1. rhombohedral TiF3 (#167): r2SCAN0 local spin moment on Ti 0.72 μ_B
2. β-AuTi3 (#223): r2SCAN-L local spin moment on Ti 0.00 μ_B
3. TiOCl (#59): optB86b-vdW local spin moment on Ti 0.00 μ_B
4. B2 NiTi: r2SCAN+rVV10 local spin moment on Ti 0.00 μ_B, local spin moment on Ni 0.00 μ_B
5. C14 Cr2Ti (#194): BLYP local spin moment on Ti 0.00 μ_B, local spin moment on Cr 0.00 μ_B
6. eta-Ni2Ti4O: r2SCAN+D4 local spin moment on Ti 0.41 μ_B, local spin moment on Ni 0.37 μ_B
7. GaTi2 (#194): SCAN local spin moment on Ti 0.64 μ_B
8. Ti4O7 (#2): rVV10 local spin moment on Ti 0.27 μ_B
9. hexagonal Ti5Si3: rev-vdW-DF2 local spin moment on Ti 0.00 μ_B
10. B19 PtTi (#51): vdW-DF3-opt2 local spin moment on Ti 0.00 μ_B
11. Ti5Ge3 (P63/mcm): SCAN local spin moment on Ti 0.00 μ_B
12. spinel LiTi2O4 (Fd-3m): revPBE+D3 local spin moment on Ti 0.00 μ_B
13. TiNiSb (F-43m): rev-vdW-DF2 local spin moment on Ti 0.00 μ_B
14. TiRh (P4/mmm): B3LYP local spin moment on Ti 0.25 μ_B
15. TiCoSn (F-43m): rev-vdW-DF2 local spin moment on Ti 0.00 μ_B, local spin moment on Co 0.00 μ_B
16. B2 CoTi: optB88-vdW local spin moment on Ti 0.03 μ_B, local spin moment on Co 0.82 μ_B